Simulation summary

formula & system & method & result \\
\hline
ring-C5 adsorbed on Mo(110) & ring-C5: a ring of bare carbon atoms & rev-vdW-DF2 & shortest C-Mo distance (adsorbate C, surface Mo) 2.15 angstrom; r_max(C–C), adsorbate-internal bonds 1.52 angstrom \\
CH3* on the Mo/N-terminated β-Mo2N(001) surface & - & rev-vdW-DF2 & shortest C-Mo distance (adsorbate C, surface Mo) 2.26 angstrom; shortest H-Mo distance (adsorbate H, surface Mo) 2.13 angstrom; r_max(C–H), adsorbate-internal bonds 1.14 angstrom \\